Simulation summary

DFT-PBEsol gives the band of the scissor of SiH2 bonded to Si (mixed with the scissor of SiH2 bonded to two Si; one mode per cell) at the reacting site after the step Si2H6(g) → Si2H5* + H* (at the two atoms of one dimer (bare Si and bare Si)) on clean Si(001)-2×1 (2.4 nm² cell) (remark: the product may have lower forms) a harmonic vibrational frequency of 844 cm-1. r²SCAN+rVV10 gives a loss peak (mostly the O-H stretch of hydrogen-bonded OH bonded to Si) in the infrared difference spectrum (after less before, reacting groups only, field normal to the surface, 20 cm-1 line width) of the step O-H* + SiMe3(NMe2) → O-SiMe2(NMe2)* + CH4 on a-SiO2 terminated by OH at an areal density of 4.1 nm⁻² (cell covering 1.5 square nanometres) (remark: such values missed their lab check in r2SCAN+rVV10; one small patch, and a learned potential made the glass; noisy force constants; the product may have lower forms) a harmonic vibrational frequency of 3604 cm-1.